Simulation summary

Zr at the coincidence interface of Ru(0001) with Ti-terminated TiN(111), most stable site, one solute atom per 1.01 nm², matched at 16:13 surface cells, rotated by 13.9°, TiN strained by 0.3% and 0.3% by DFT-r2SCAN (remark: an idealized interface, with no sites tried inside the TiN) → nearest Ru neighbour distance from the Zr solute 2.63 angstrom, net Bader charge of the Zr solute 1.59 e, Hirshfeld-projected local moment on the Zr impurity atom 0.00 Bohr magnetons, atomic volume of the Zr solute (Voronoi) 14.7 Å3